DFT results

| crystal | symmetry | functional | volume [Å³ per atom] |
|---|---|---|---|
| monoclinic In4AlP2As3 | Cm | PET-OMAD-S (machine-learned potential) | 26 |
| monoclinic LaY3S6 | P21/m | DFT (PBEsol) | 23 |
| rhombohedral CsLi2BiBr6 | R-3 | r2SCAN meta-GGA | 37 |
| cubic Sr2ScCuO6 | Fm-3m | SevenNet-0 (machine-learned potential) | 13 |
| monoclinic WMo2ReSe8 | Pm | rVV10 | 21 |
| Sc4As2PSe | P4/mmm | DFT (PBEsol) | 19 |
| IrPtPd2Ge4 | Pm | PET-OMAD-S (machine-learned potential) | 16 |
| Ta7W | Cmmm | SevenNet-l3i5 (machine-learned potential) | 18 |